DFT results

Q: What does LAK on r2SCAN geometries give for an O atom (bonded to 1 Ga and 3 Zn; 3.65 Å from the defect) at interstitial H (charge +1; as a hydroxyl; nearest metals In at 2.5 Å, In at 2.7 Å, In at 2.7 Å, Ga at 2.7 Å and Ga at 2.8 Å) in non-crystalline InGaZnO4 (remark: such values missed their lab check; a learned potential made the glass; the sign means little, as η is near 1)?
A: The ¹⁷O NMR quadrupolar coupling parameter C_Q is -3.43 MHz.